{"formula": "yttrium-doped Hf0.5Zr0.5O2, antipolar orthorhombic phase (Pbca), 12.5% of cation sites doped, 3.12% of oxygen sites vacant as compensation", "case": "in-plane cell vectors of the polar phase's (001) plane scaled by 0% biaxial strain, own orientation of lowest energy, one special quasi-random Hf14Zr14Y4O62 cell", "xc": "r2SCAN+rVV10", "effective coordination number of yttrium": 6.7, "mean bond length of yttrium atoms [Å]": 2.285, "effective coordination number of hafnium": 6.6, "mean bond length of hafnium atoms [Å]": 2.126, "effective coordination number of zirconium": 6.6, "mean bond length of zirconium atoms [Å]": 2.144}